Simulation summary

isolated Cu adatom on Cu-doped W(110) (25% substitution in the first layer); transition-state theory on RPBE with r2SCAN+rVV10's prefactor (remark: not checked against measurements; the added element's arrangement is assumed); jump rate per path along the easiest diffusion direction at 25 °C 940000 s⁻¹; jump rate per path along the easiest diffusion direction at 100 °C 1.8e+07 s⁻¹; jump rate per path along the easiest diffusion direction at 250 °C 5.5e+08 s⁻¹; jump rate per path along the easiest diffusion direction at 400 °C 3.6e+09 s⁻¹
a single Co adatom on Co(0001) with Mg in a quarter of its top layer; transition-state theory on r2SCAN+rVV10 with RPBE's prefactor (remark: not checked against measurements; the added element's arrangement is assumed); jump rate per path along the easiest diffusion direction at 25 °C 3.6e-05 s⁻¹; jump rate per path along the easiest diffusion direction at 100 °C 0.10 s⁻¹; jump rate per path along the easiest diffusion direction at 250 °C 910 s⁻¹; jump rate per path along the easiest diffusion direction at 400 °C 140000 s⁻¹
a single Ir adatom on Rh(111) under 3% of biaxial tension; transition-state theory on r2SCAN+rVV10 with PBEsol's prefactor (remark: not checked against measurements; functionals disagree on its spin; the slab's magnetism may be an artefact); jump rate per path along the easiest diffusion direction at 25 °C 1.6e+08 s⁻¹; jump rate per path along the easiest diffusion direction at 100 °C 1.2e+09 s⁻¹; jump rate per path along the easiest diffusion direction at 250 °C 1.1e+10 s⁻¹; jump rate per path along the easiest diffusion direction at 400 °C 4e+10 s⁻¹
lone Ta ad-atom on Cu(110); transition-state theory on r2SCAN+rVV10 (remark: this method missed its lab check on barriers; the adatom is metastable, as it's lower once it enters or rearranges the surface; the prefactor is assumed, and may be tenfold off); jump rate per path along the easiest diffusion direction at 25 °C 2.9e+10 s⁻¹; jump rate per path along the easiest diffusion direction at 100 °C 7.6e+10 s⁻¹
lone S ad-atom on Ru(0001); transition-state theory on PBEsol with r2SCAN+rVV10's prefactor (remark: the same calculation in r2SCAN+rVV10 missed its lab check on barriers); jump rate per path along the easiest diffusion direction at 25 °C 18000 s⁻¹; jump rate per path along the easiest diffusion direction at 100 °C 930000 s⁻¹; jump rate per path along the easiest diffusion direction at 250 °C 8.4e+07 s⁻¹; jump rate per path along the easiest diffusion direction at 400 °C 1e+09 s⁻¹
a single Mo adatom on two layers of pseudomorphic Nb on Mo(110); transition-state theory on RPBE with r2SCAN+rVV10's prefactor (remark: not checked against measurements; the added element's arrangement is assumed); jump rate per path along the easiest diffusion direction at 25 °C 4.8e+07 s⁻¹; jump rate per path along the easiest diffusion direction at 100 °C 4e+08 s⁻¹; jump rate per path along the easiest diffusion direction at 250 °C 4.5e+09 s⁻¹; jump rate per path along the easiest diffusion direction at 400 °C 1.7e+10 s⁻¹
a single Cu adatom on one layer of pseudomorphic Rh on Ir(111); transition-state theory on RPBE with r2SCAN+rVV10's prefactor (remark: not checked against measurements; the added element's arrangement is assumed); jump rate per path along the easiest diffusion direction at 25 °C 3.2e+10 s⁻¹; jump rate per path along the easiest diffusion direction at 100 °C 7.4e+10 s⁻¹
a single N adatom on Ag(111); transition-state theory on PBEsol with r2SCAN+rVV10's prefactor (remark: the same calculation in r2SCAN+rVV10 missed its lab check on barriers); jump rate per path along the easiest diffusion direction at 25 °C 1.6e+07 s⁻¹; jump rate per path along the easiest diffusion direction at 100 °C 2.3e+08 s⁻¹; jump rate per path along the easiest diffusion direction at 250 °C 4.8e+09 s⁻¹; jump rate per path along the easiest diffusion direction at 400 °C 2.6e+10 s⁻¹
single Mo adatom on a 1-ML pseudomorphic Nb overlayer on Ta(110); transition-state theory on PBEsol with r2SCAN+rVV10's prefactor (remark: not checked against measurements; the added element's arrangement is assumed); jump rate per path along the easiest diffusion direction at 25 °C 79000 s⁻¹; jump rate per path along the easiest diffusion direction at 100 °C 2.4e+06 s⁻¹; jump rate per path along the easiest diffusion direction at 250 °C 1.2e+08 s⁻¹; jump rate per path along the easiest diffusion direction at 400 °C 1e+09 s⁻¹
single ruthenium adatom supported on monolayer SnS2 in the 1T phase; transition-state theory on r2SCAN+rVV10 (remark: this method missed its lab check on barriers; functionals disagree on its spin); jump rate per path along the easiest diffusion direction at 25 °C 2.9e-26 s⁻¹; jump rate per path along the easiest diffusion direction at 100 °C 1.5e-18 s⁻¹; jump rate per path along the easiest diffusion direction at 250 °C 1e-09 s⁻¹; jump rate per path along the easiest diffusion direction at 400 °C 7.8e-05 s⁻¹
individual Cu adatom on monolayer graphene; transition-state theory on PBEsol with r2SCAN+rVV10's prefactor (remark: the same calculation in r2SCAN+rVV10 missed its lab check on barriers; only a scale, as the barrier is under 3 kT); jump rate per path along the easiest diffusion direction at 25 °C 5.6e+11 s⁻¹; jump rate per path along the easiest diffusion direction at 100 °C 6.2e+11 s⁻¹; jump rate per path along the easiest diffusion direction at 250 °C 6.9e+11 s⁻¹; jump rate per path along the easiest diffusion direction at 400 °C 7.4e+11 s⁻¹
a single Mo adatom on Ti(0001) under 1.5% of biaxial compression; transition-state theory on r2SCAN+rVV10 with PBEsol's prefactor (remark: not checked against measurements; functionals disagree on its spin; only a scale, as the barrier is under 3 kT); jump rate per path along the easiest diffusion direction at 25 °C 7.3e+11 s⁻¹; jump rate per path along the easiest diffusion direction at 100 °C 8.7e+11 s⁻¹; jump rate per path along the easiest diffusion direction at 250 °C 1.1e+12 s⁻¹; jump rate per path along the easiest diffusion direction at 400 °C 1.2e+12 s⁻¹